Calculated properties

r2SCAN+U shifted to the HSE06 gap predicts that Fe5V(PO4)6 in P1 has a refractive index at 589 nm (at 56° from c) of 2.00, a refractive index at 589 nm (at 49° from b) of 2.02 and a refractive index at 589 nm (at 31° from a) of 2.07.
r2SCAN predicts that LaPdF6 in Fm-3m has a largest spin moment within a sphere of 0.63 μB.
r2SCAN+rVV10 predicts that the 121Sb Mössbauer spectrum of YScSbSe in R3m has an isomer shift against InSb (Sb) of 1.40 mm/s, a quadrupole coupling (Sb) of 0.25 mm/s, a field gradient Vzz (Sb) of -0.57 ×10²¹ V/m² and a field gradient's asymmetry (Sb) of 0.00.
r2SCAN gives Bi2In4S9 in P-3c1 a mean Bader basin volume (Bi) of 22.2 Å³, a mean Bader basin volume (In) of 15.9 Å³ and a mean Bader basin volume (S) of 28.1 Å³.